Computed values

TaIr3Ga2 (space group P4/mmm) by r2SCAN => formation energy from the elements -0.58 eV atom⁻¹
Sr5Zn3 (space group P4/mmm) by r2SCAN => formation energy from the elements -0.14 eV atom⁻¹
La3Mg2Au3Al (space group Amm2) by r2SCAN => formation energy from the elements -0.74 eV atom⁻¹
K2ThBr6 (space group P21/c) by r2SCAN+rVV10 => formation energy from the elements -2.00 eV atom⁻¹
ScZrCoZn (space group F-43m) by r2SCAN => formation energy from the elements -0.31 eV atom⁻¹
Ba2Mg3Ag2 (space group C2/m) by r2SCAN => formation energy from the elements -0.13 eV atom⁻¹
Zr2CuAs (space group Amm2) by r2SCAN => formation energy from the elements -0.81 eV atom⁻¹
HfPdCuAl (space group F-43m) by r2SCAN => formation energy from the elements -0.60 eV atom⁻¹
TaCo4Ir (space group F-43m) by r2SCAN => formation energy from the elements -0.20 eV atom⁻¹
Ta3V3Sb2 (space group R32) by r2SCAN => formation energy from the elements -0.20 eV atom⁻¹
PN4H8At (space group P4/nbm) by r2SCAN+rVV10 => formation energy from the elements -0.44 eV atom⁻¹
C15H13Br2ClN2O3 (space group P-1) by r2SCAN+rVV10 => formation energy from the elements -0.17 eV atom⁻¹
Na2Bi5AuO11 (space group P4/mbm) by r2SCAN => formation energy from the elements -1.14 eV atom⁻¹
Ag5AuF6 (space group C2/m) by r2SCAN => formation energy from the elements -1.07 eV atom⁻¹
C6H8ClNO2 (space group P-1) by r2SCAN+rVV10 => formation energy from the elements -0.38 eV atom⁻¹
Ba3SrSi2O8 (space group P-3m1) by r2SCAN => formation energy from the elements -3.24 eV atom⁻¹